Calculated properties

Within r2SCAN, Cu on Si's site in amorphous Si2N2O (mean over sites, Fermi level at the valence band's top, against fcc Cu and Si) (remark: the same calculation in HSE06 failed its lab check in oxides; a learned potential made the glass) is found to have a defect formation enthalpy in charge state 0 of 7.16 eV, a defect formation enthalpy in charge state -1 of 7.59 eV and a defect formation enthalpy in charge state -2 of 9.35 eV.
non-crystalline Se81S10Ge9 was studied in r²SCAN+rVV10 (remark: a learned potential made the glass), where its specific heat capacity in the harmonic approximation at 500 K equals 0.331 J/(g K) and its specific heat capacity in the harmonic approximation at 600 K equals 0.333 J/(g K).
Within r²SCAN+rVV10, amorphous Si79N11B10 at 2.330 g/cm³ (remark: a learned potential made the glass; this method failed its lab check; its conductivities tend to be low) is found to have a κ_AF(600 K) of 0.818 W m⁻¹ K⁻¹.
non-crystalline La2O3-ZrO2-Al2O3-HfO2 (23.3 mol% HfO2, 20.5 mol% La2O3 and 16.4 mol% Al2O3, balance ZrO2) was studied in r²SCAN+rVV10 (remark: a learned potential made the glass), where its specific heat capacity in the harmonic approximation at 100 K equals 0.163 J/(g K), its specific heat capacity in the harmonic approximation at 150 K equals 0.245 J/(g K), its specific heat capacity in the harmonic approximation at 200 K equals 0.308 J/(g K), its specific heat capacity in the harmonic approximation at 250 K equals 0.356 J/(g K), its specific heat capacity in the harmonic approximation at 300 K equals 0.390 J/(g K) and its specific heat capacity in the harmonic approximation at 400 K equals 0.434 J/(g K).
amorphous Hf54Si46 oxynitride with 50% N was studied in r²SCAN+rVV10 (remark: a learned potential made the glass), where its Born effective charge averaged over Hf atoms equals 4.69 e, its Born effective charge averaged over N atoms equals -2.79 e, its Born effective charge averaged over O atoms equals -2.35 e and its Born effective charge averaged over Si atoms equals 3.46 e.
Within r²SCAN+rVV10, amorphous Si63Al37 oxynitride with 35% N (remark: a learned potential made the glass) is found to have a mass density of 2.823 g/cm3, an elastic modulus of 150.129 GPa, a cation coordination number (mean) of 4.102, a bond length (mean) of 1.737 Å and an energy of formation of -2.303 eV per atom.
Within r2SCAN, the point defect Sb_La in non-crystalline La0.4O0.6 (mean over sites, Fermi level at the valence band's top, against rhombohedral Sb and double hcp La) (remark: the same calculation in HSE06 failed its lab check; a learned potential made the glass) is found to have a defect formation enthalpy in charge state +2 of 2.10 eV, a defect formation enthalpy in charge state +1 of 4.57 eV, a defect formation enthalpy in charge state 0 of 5.37 eV and a defect formation enthalpy in charge state -1 of 8.54 eV.
non-crystalline Ca0.4Si0.38Al0.22OxNy (N/(N+O) = 0.33) was studied in r²SCAN+rVV10 (remark: a learned potential made the glass), where its specific heat capacity in the harmonic approximation at 100 K equals 0.262 J/(g K), its specific heat capacity in the harmonic approximation at 150 K equals 0.419 J/(g K), its specific heat capacity in the harmonic approximation at 200 K equals 0.546 J/(g K), its specific heat capacity in the harmonic approximation at 250 K equals 0.647 J/(g K), its specific heat capacity in the harmonic approximation at 300 K equals 0.727 J/(g K) and its specific heat capacity in the harmonic approximation at 400 K equals 0.840 J/(g K).
amorphous Sn69W16Zn15 oxide was studied in r²SCAN+rVV10 (remark: a learned potential made the glass), where its specific heat capacity in the harmonic approximation at 100 K equals 0.160 J/(g K), its specific heat capacity in the harmonic approximation at 150 K equals 0.234 J/(g K), its specific heat capacity in the harmonic approximation at 200 K equals 0.292 J/(g K), its specific heat capacity in the harmonic approximation at 250 K equals 0.335 J/(g K), its specific heat capacity in the harmonic approximation at 300 K equals 0.367 J/(g K) and its specific heat capacity in the harmonic approximation at 400 K equals 0.410 J/(g K).
non-crystalline Hf0.72Si0.28O2 was studied in r²SCAN with HSE06's shift (remark: a learned potential made the glass), where its computed Tauc optical gap equals 5.710 eV and its n (λ = 633 nm) equals 1.932.
amorphous Sn55Zn34Ga11 oxide was studied in r2SCAN (remark: a learned potential made the glass), where its DC dielectric constant equals 13.949.
Within r²SCAN+rVV10, non-crystalline WO3/In2O3-doped ZnO (13.9 mol% WO3 and 7 mol% In2O3) (remark: a learned potential made the glass) is found to have a specific heat capacity in the harmonic approximation at 500 K of 0.485 J/(g K) and a specific heat capacity in the harmonic approximation at 600 K of 0.499 J/(g K).